First-principles data

- Sb3P (space group P-1): r2SCAN-L density of states within about 0.2 eV of the Fermi level 0.044 states/eV per atom
- CoRh2Au (space group I-4m2): r2SCAN density of states within about 0.2 eV of the Fermi level 0.846 states/eV per atom, mean Fermi velocity 3.389 10⁵ m/s, spin polarisation near the Fermi level -60.62 %, largest spin moment on one atom 2.225 μB
- Hf2ZrVN4 (space group P-6m2): r2SCAN density of states within about 0.2 eV of the Fermi level 0.533 states/eV per atom
- tetragonal GeP: OFR2 density of states within about 0.2 eV of the Fermi level 0.202 states/eV per atom, mean Fermi velocity 14.93 10⁵ m/s